CHf3N2Zr (I4mm), constrained to the Hf3NbCN2 lattice by SG4 → average DOS within approximately ±0.2 eV of the Fermi level 0.471 states/eV per atom
α-Cl6W, P = 4 GPa by revM11 → calculated VBM–CBM gap 7.21 eV
In5P2As2Sb (R3m) by GFN1-xTB (tight binding) → V/N 28.5 Å³ per atom
CdLiPTe4 (I-4), -2.4% strain applied along the [110] axis by DFT (PBEsol) → wavenumber of the lowest-lying optical phonon at the Brillouin zone centre (negative if imaginary) 23.18 cm⁻¹
AlAuS2 (P4_2/m) by r²SCAN+D3(BJ) → V/N 24.8 Å³ per atom
HfMgPtZn (F-43m), P = 5 GPa by PBEsol+SOC (remark: without LO-TO splitting) → highest-frequency Γ mode without LO–TO splitting 289 cm⁻¹
Cu2Ga2ScY (P-3m1) by r2SCAN meta-GGA → V/N 17.8 Å³ per atom
Al2As4BGa (Amm2) by PET-OMAD-S (machine-learned potential) → incompressibility 76 GPa
Br3KTl2 (Immm) by DFT (PBEsol) → mean electronic dielectric constant ε_∞ 4.261, static refractive index n(0) averaged over directions 2.064
BaO6Ru2 (P-31m), constrained to the CaRu2O6 lattice by r2SCAN meta-GGA → mean distance to the closest neighbouring atom 1.967 angstrom, mean distance d_avg of the 6 nearest atoms from the Ba site 2.505 angstrom
GeLuTi (P4/nmm) by DFT (PBEsol) → average DOS within approximately ±0.2 eV of the Fermi level 0.865 states/eV per atom, Drude plasma energy ħω_p averaged over directions 2.692 eV, ω_p (basal plane) 3.077 eV, intraband plasma frequency ω_p (E ∥ c) 1.675 eV, ρ × λ (directional average) 19.35 10⁻¹⁶ Ω m², in-plane ρ_0 × λ (⊥ c) 14.97 10⁻¹⁶ Ω m²
BaPtSr (I4mm) by HSE06 hybrid DFT → V/N 36.8 Å³ per atom